DFT results

Formula & Symmetry & Case & Method & Remark & Result \\
\hline
Pb$_{3}$CdZr$_{5}$ & P6$_{3}$/mcm, hexagonal & neutral Cd-on-Pb antisite (Cd$_\text{Pb}$), supercell of 36 atoms & PBEsol & - & DOS near E$_{F}$ (about ±0.4 eV) 0.826 states/eV per atom \\
Cu2Si & P-62m & (10-10) surface, 15.9 Å film & HISS & - & E$_{vac}$ − E$_{F}$ 4.77 eV \\
(101) CuAg$_{4}$ surface & I4/m, tetragonal & 10.0 Å slab & vdW-DF-C09 & doubtful: it includes the strain energy of another functional's geometry & surface energy per unit area 1.62 J/m2 \\
YFeIrSi2 & I-4m2 & Co substituting for Fe, 1 in 5 & LDA & doubtful: it includes the strain energy of another functional's geometry & energy of substitution -0.25 eV \\
PtAu7 & Fm-3m & neutral Au vacancy (next to 10 Au and 2 Pt), 32-atom cell, Au-rich & PBEsol & - & energy of formation 0.83 eV \\
AlScYMg & F$\bar{4}$3m, cubic & - & PET-OMAD-S (machine-learned potential) & - & bulk modulus K 55 GPa \\
RhCs$_{2}$F$_{6}$ & P$\bar{3}$m1, trigonal & - & OFR2 & doubtful: the gap is so narrow that the bands may be crossed or inverted & theoretical electronic band gap 0.12 eV \\
(001) FeLaF$_{6}$ surface & Fm$\bar{3}$m, cubic & 4.3 Å slab & PBEsol & - & surface energy per unit area 0.56 J/m2 \\
In$_{2}$ZnAg$_{9}$ & P4/mmm, tetragonal & Au-for-In substitution (Au$_\text{In}$), sublattice concentration 1/4 & HSE06 & - & DOS near E$_{F}$ (about ±0.4 eV) 0.245 states/eV per atom \\
(100) AlGa$_{2}$As$_{3}$ surface & C2, monoclinic & 18.0 Å slab & r2SCAN & - & VBM depth below vacuum 5.29 eV \\
(110) Zn$_{5}$Cu$_{4}$Ag surface & P4/mmm, tetragonal & 8.1 Å slab & r2SCAN & - & surface energy per unit area 1.30 J/m2 \\
Zn$_{2}$PAt & I$\bar{4}$2d, tetragonal & - & r2SCAN & - & m$_{e}$* 0.12 mₑ \\
Ni$_{2}$HfSi$_{2}$ & I4/mmm, tetragonal & Bi-for-Ni substitution (Bi$_\text{Ni}$), 25% Bi-doped & r2SCAN+SOC & - & DOS near E$_{F}$ (about ±0.4 eV) 0.434 states/eV per atom \\
Mo$_{2}$YSi$_{2}$C & P4/mmm, tetragonal & neutral Y self-interstitial (Y$_\text{i}$), 48-atom supercell, elemental reference states & SOGGA & doubtful: it includes the strain energy of another functional's geometry & energy of formation 3.79 eV \\
Li$_{2}$TeCl$_{6}$ & P$\bar{3}$1m, trigonal & sheet, 1 layer thick & rVV10 & - & cleavage energy 0.22 J/m2 \\
(110) PdTi$_{5}$ surface & P4/mmm, tetragonal & 8.2 Å slab & HSE12s & - & DOS near E$_{F}$ (about ±0.2 eV) 0.703 states/eV per atom \\